Compound & Space group & Theory & Result \\
\hline
monoclinic Ag1 Br6 K1 Sc1 & C2 & r2SCAN+rVV10 & density-of-states mass of conduction electrons 5.9 m_e; effective DOS N$_{c}$ (T = 300 K) 3.6e+20 cm^-3; energy offset of the next same-spin conduction band 2.66 eV; hole effective mass m$_{p}$* 7.2 m_e; hole DOS effective mass 8.7 m_e; effective DOS N$_{v}$ (T = 300 K) 6.4e+20 cm^-3 \\
tetragonal Nb1 Pd3 Ti4 & P4/mmm & r2SCAN & V/N 16.1 Å³ per atom \\
K3SbSeS3 & R3c & r2SCAN+rVV10 & shortest Sb–S distance 2.35 Å; shortest Sb–Se distance 2.49 Å; shortest K–S distance 3.12 Å \\
tetragonal Ag1 Au1 Si2 Y1 & I-4m2 & r2SCAN & formation energy -0.52 eV atom⁻¹ \\
monoclinic Ce1 O6 Rb1 Si2 & C2/c & r2SCAN+U & Ce magnetic moment 0.94 Bohr magnetons \\
hexagonal Ga1 Pt2 Ta1 & P6$_{3}$/mmc & r2SCAN & ρλ along the worst axis 22.6 ×10⁻¹⁶ Ω m² \\
orthorhombic dicopper tin trisulfide & Cmc2$_{1}$ & r2SCAN & bulk modulus B$_{0}$ 74 GPa \\
orthorhombic Ga3 Si1 Sr2 & Fmmm & r2SCAN & plasma frequency 2.42 eV; root mean square (RMS) electron velocity on the Fermi surface 4.82 ×10⁵ m/s; ρ$_{0λ}$ product 43.4 ×10⁻¹⁶ Ω m²; lowest free-carrier plasma energy 2.01 eV; largest principal value of ω$_{p}$ 2.66 eV; product of bulk resistivity and mean free path (ρ$_{0λ}$) along the optimal axis 38.6 ×10⁻¹⁶ Ω m² \\
C20H16N2O2 & P-1 & r2SCAN+rVV10 shifted to the HSE06 gap & real part of the refractive index at 589 nm with the electric field 47° off the a axis 1.55; n (λ = 589 nm, E at 23° to c) 2.04; real part of the refractive index at 589 nm with the electric field 45° off the a axis 2.52 \\
triclinic Ga3 N3 O1 Zn1 & P1 & r2SCAN & shortest Ga–N distance 1.91 Å; shortest Ga–O distance 1.93 Å; shortest Zn–N distance 1.96 Å \\
La2Mg4NiIr & Amm2 & r2SCAN & shear elastic modulus 24.3 GPa; Young's modulus of elasticity 64.2 GPa; lateral contraction ratio ν 0.32; crystal density 5.74 g/cm3; bulk modulus of elasticity 58.3 GPa; universal anisotropy factor A$_{U}$ 2.2 \\
triclinic Al3 F1 H2 Li3 O14 P3 & P1 & r2SCAN & formation energy -2.68 eV atom⁻¹ \\